Q: What does r2SCAN+rVV10//rev-vdW-DF2 give for (CH3)3CN* → CH3C(CH2)(CH3)N* + H* on the Si-terminated tetragonal WSi2(112) surface (remark: not checked against measurements)?
A: The reaction energy (each species adsorbed separately) is -0.66 eV.

Task: estimate the r2SCAN+rVV10//rev-vdW-DF2 result for surface decomposition of C2H2* to CHC* + H* on the Si termination of Mo3Si(110) (remark: not checked against measurements).
Answer: reaction energy (each species adsorbed separately) 0.54 eV

Task: estimate the optB88-vdW//r2SCAN+rVV10 result for the reaction [C2H3O2]* + MoO2Cl2 → Cl* + [C2H3O2]MoO2Cl at a full inhibitor layer of acetic acid (bound by AcOH + OH* → C2H3O2* + H2O; 3.4 per nm²) on amorphous SiO2 with 4.1 OH per nm² (1.45 nm² cell) (remark: not checked against measurements; one patch of a glass that a learned potential made; the by-product is still bonded; the slab has a lower form).
Answer: reaction energy (from the separated reactants to an intermediate that still holds the by-product) 0.23 eV

Q: What does r2SCAN+rVV10//rev-vdW-DF2 give for SiH3SiHSiH3* → SiH3SiH* + SiH3* over Ni-terminated δ-Ni2Si (100) (b < a < c) (remark: not checked against measurements; a bond is so stretched that an adsorbate may be little more than its pieces)?
A: The reaction energy (each species adsorbed separately) is -0.48 eV.